DFT results

According to optB86b-vdW, bilayer MoSSe in AbA/AbA stacking with the Se planes facing (bottom layer S-Mo-Se, top layer Se-Mo-S, read upward) (at -2% biaxial strain, sites lettered from the bottom, anions in capitals) (remark: not checked against measurements; sensitive to the choice of valence shells) has an energy relative to AbA BcB stacking of 60.78 meV per unit cell and a vertical distance between the nearest atomic planes of adjacent layers of 3.804 Å.